Simulation summary

crystal; space group; case; functional; remark; result
Bi2O3; P21/c; electrons; r2SCAN + spin-orbit coupling; -; "Seebeck coefficient at 300 K and a carrier concentration of 1e+18 cm⁻³ -634 uV/K; Seebeck coefficient at 300 K and a carrier concentration of 1e+19 cm⁻³ -436 uV/K; Seebeck coefficient at 300 K and a carrier concentration of 1e+20 cm⁻³ -243 uV/K; Seebeck coefficient at 300 K and a carrier concentration of 1e+21 cm⁻³ -73 uV/K"
Rb3SiF7; P4/mbm, #127; n-type carriers; r2SCAN + spin-orbit coupling; -; "Seebeck coefficient at 300 K and a carrier concentration of 1e+18 cm⁻³ -404 uV/K; Seebeck coefficient at 300 K and a carrier concentration of 1e+19 cm⁻³ -212 uV/K; Seebeck coefficient at 300 K and a carrier concentration of 1e+20 cm⁻³ -67 uV/K"
CeTi2O6; C2/c; holes; HSE06 + spin-orbit coupling; -; "Seebeck coefficient at 300 K and a carrier concentration of 1e+18 cm⁻³ 709 uV/K; Seebeck coefficient at 300 K and a carrier concentration of 1e+19 cm⁻³ 511 uV/K; Seebeck coefficient at 300 K and a carrier concentration of 1e+20 cm⁻³ 318 uV/K; Seebeck coefficient at 300 K and a carrier concentration of 1e+21 cm⁻³ 150 uV/K"
LiSrBi; Pnma, #62; hole transport; HSE06 + spin-orbit coupling; -; "Seebeck coefficient at 300 K and a carrier concentration of 1e+18 cm⁻³ 298 uV/K; Seebeck coefficient at 300 K and a carrier concentration of 1e+19 cm⁻³ 139 uV/K; Seebeck coefficient at 300 K and a carrier concentration of 1e+20 cm⁻³ 51 uV/K"
ZrS2; R-3m, #166; n-type carriers; r2SCAN + spin-orbit coupling; The undoped crystal's own electrons and holes change the coefficient by 10 μV/K or more up to 10¹⁸ per cm³ at 900 K, and the second set's often at heavier doping and lower temperature too. Those values hang on the gap, and on giving electrons and holes the same relaxation time. r2SCAN usually makes a gap too narrow. HSE06 gives these bands a gap of 1.58 eV; "Seebeck coefficient at 300 K and a carrier concentration of 1e+18 cm⁻³ -543 uV/K; Seebeck coefficient at 300 K and a carrier concentration of 1e+19 cm⁻³ -346 uV/K; Seebeck coefficient at 300 K and a carrier concentration of 1e+20 cm⁻³ -163 uV/K; Seebeck coefficient at 300 K and a carrier concentration of 1e+21 cm⁻³ -48 uV/K"
KCu3Se2; C2/m; electrons; HSE06 + spin-orbit coupling; -; "Seebeck coefficient at 300 K and a carrier concentration of 1e+18 cm⁻³ -301 uV/K; Seebeck coefficient at 300 K and a carrier concentration of 1e+19 cm⁻³ -128 uV/K; Seebeck coefficient at 300 K and a carrier concentration of 1e+20 cm⁻³ -38 uV/K"
Zr3SnO8; P-43m, #215; hole transport; HSE06 + spin-orbit coupling; -; "Seebeck coefficient at 300 K and a carrier concentration of 1e+18 cm⁻³ 831 uV/K; Seebeck coefficient at 300 K and a carrier concentration of 1e+19 cm⁻³ 632 uV/K; Seebeck coefficient at 300 K and a carrier concentration of 1e+20 cm⁻³ 434 uV/K; Seebeck coefficient at 300 K and a carrier concentration of 1e+21 cm⁻³ 240 uV/K"
Mg2P2Se6; R-3, #148; n-type carriers; HSE06 + spin-orbit coupling; -; "Seebeck coefficient at 300 K and a carrier concentration of 1e+18 cm⁻³ -589 uV/K; Seebeck coefficient at 300 K and a carrier concentration of 1e+19 cm⁻³ -391 uV/K; Seebeck coefficient at 300 K and a carrier concentration of 1e+20 cm⁻³ -194 uV/K; Seebeck coefficient at 300 K and a carrier concentration of 1e+21 cm⁻³ -49 uV/K"
cubic CsK2Sb; -; n-type carriers; r2SCAN + spin-orbit coupling; -; "Seebeck coefficient at 300 K and a carrier concentration of 1e+18 cm⁻³ -472 uV/K; Seebeck coefficient at 300 K and a carrier concentration of 1e+19 cm⁻³ -278 uV/K; Seebeck coefficient at 300 K and a carrier concentration of 1e+20 cm⁻³ -112 uV/K; Seebeck coefficient at 300 K and a carrier concentration of 1e+21 cm⁻³ -29 uV/K"
BaSr5S6; C2/m; electrons; r2SCAN + spin-orbit coupling; -; "Seebeck coefficient at 300 K and a carrier concentration of 1e+18 cm⁻³ -499 uV/K; Seebeck coefficient at 300 K and a carrier concentration of 1e+19 cm⁻³ -303 uV/K; Seebeck coefficient at 300 K and a carrier concentration of 1e+20 cm⁻³ -127 uV/K; Seebeck coefficient at 300 K and a carrier concentration of 1e+21 cm⁻³ -30 uV/K"
C14H18CdO12S2; P-1, #2; n-type carriers; r2SCAN + spin-orbit coupling; -; "Seebeck coefficient at 300 K and a carrier concentration of 1e+18 cm⁻³ -641 uV/K; Seebeck coefficient at 300 K and a carrier concentration of 1e+19 cm⁻³ -443 uV/K; Seebeck coefficient at 300 K and a carrier concentration of 1e+20 cm⁻³ -247 uV/K; Seebeck coefficient at 300 K and a carrier concentration of 1e+21 cm⁻³ -69 uV/K"
Ca3(BO3)P; P63/mmc; holes; r2SCAN + spin-orbit coupling; -; "Seebeck coefficient at 300 K and a carrier concentration of 1e+18 cm⁻³ 757 uV/K; Seebeck coefficient at 300 K and a carrier concentration of 1e+19 cm⁻³ 559 uV/K; Seebeck coefficient at 300 K and a carrier concentration of 1e+20 cm⁻³ 360 uV/K; Seebeck coefficient at 300 K and a carrier concentration of 1e+21 cm⁻³ 156 uV/K"
In3GaO6; Cmc21, #36; hole transport; HSE06 + spin-orbit coupling; -; "Seebeck coefficient at 300 K and a carrier concentration of 1e+18 cm⁻³ 684 uV/K; Seebeck coefficient at 300 K and a carrier concentration of 1e+19 cm⁻³ 485 uV/K; Seebeck coefficient at 300 K and a carrier concentration of 1e+20 cm⁻³ 288 uV/K; Seebeck coefficient at 300 K and a carrier concentration of 1e+21 cm⁻³ 92 uV/K"
LiYSiO4; P21/c; holes; r2SCAN + spin-orbit coupling; -; "Seebeck coefficient at 300 K and a carrier concentration of 1e+18 cm⁻³ 625 uV/K; Seebeck coefficient at 300 K and a carrier concentration of 1e+19 cm⁻³ 427 uV/K; Seebeck coefficient at 300 K and a carrier concentration of 1e+20 cm⁻³ 235 uV/K; Seebeck coefficient at 300 K and a carrier concentration of 1e+21 cm⁻³ 82 uV/K"
KInP2S7; C2; electrons; r2SCAN + spin-orbit coupling; -; "Seebeck coefficient at 300 K and a carrier concentration of 1e+18 cm⁻³ -634 uV/K; Seebeck coefficient at 300 K and a carrier concentration of 1e+19 cm⁻³ -436 uV/K; Seebeck coefficient at 300 K and a carrier concentration of 1e+20 cm⁻³ -242 uV/K; Seebeck coefficient at 300 K and a carrier concentration of 1e+21 cm⁻³ -77 uV/K"
brookite TiO2; -; n-type carriers; r2SCAN + spin-orbit coupling; -; "Seebeck coefficient at 300 K and a carrier concentration of 1e+18 cm⁻³ -593 uV/K; Seebeck coefficient at 300 K and a carrier concentration of 1e+19 cm⁻³ -395 uV/K; Seebeck coefficient at 300 K and a carrier concentration of 1e+20 cm⁻³ -203 uV/K; Seebeck coefficient at 300 K and a carrier concentration of 1e+21 cm⁻³ -54 uV/K"